triclinic Al9 Co1 Mo2 [P1], neutral Al antisite on the Mo site (next to 9 Al and 3 Co), 36-atom host supercell, chemical potentials taken from the elemental phases; BEEF-vdW (remark: doubtful: it includes the strain energy of another functional's geometry); defect formation enthalpy ΔHf: 0.04 eV
rhombohedral Al1 As1 In1 P1 [R3m], neutral Al antisite on the As site (next to 3 Al and 1 In), 32-atom host supercell, chemical potentials taken from the elemental phases; rSCAN (remark: doubtful: it includes the strain energy of another functional's geometry); defect formation enthalpy ΔHf: 3.38 eV
Ta4Nb3VC8 [P2/m], neutral O interstitial, 32-atom cell, from the pure elements; r2SCAN; defect formation enthalpy ΔHf: 2.09 eV
Ag3Sn [P63/mmc], neutral Sn-on-Ag antisite, 24-atom cell, Sn-rich; LDA (remark: doubtful: it includes the strain energy of another functional's geometry); defect formation enthalpy ΔHf: 0.30 eV
In7Sn2 [P-31m], neutral In vacancy (next to 6 In and 6 Sn), 27-atom cell, In-rich; r2SCAN (remark: doubtful: it includes the strain energy of another functional's geometry); defect formation enthalpy ΔHf: 0.01 eV
NaInGe [F-43m], neutral Ge vacancy, 24-atom cell, from the pure elements; r2SCAN+SOC; defect formation enthalpy ΔHf: 0.79 eV
MgCO3 [P321], neutral C interstitial, 45-atom cell, from the pure elements; rSCAN (remark: doubtful: it includes the strain energy of another functional's geometry); defect formation enthalpy ΔHf: 5.16 eV
monoclinic Cu1 Pd8 Y3 [Cm], neutral Pd monovacancy (site 2 of 4), 36-atom host supercell, chemical potentials taken from the elemental phases; PBEsol; defect formation enthalpy ΔHf: 1.74 eV